DFT results

| Compound | Symmetry | Functional | Remark | Enthalpy of formation [eV atom⁻¹] |
|---|---|---|---|---|
| cubic CdCu$_{7}$ | No. 225 | hybrid DFT (HSE06) | doubtful: it includes the strain energy of another functional's geometry | 0.05 |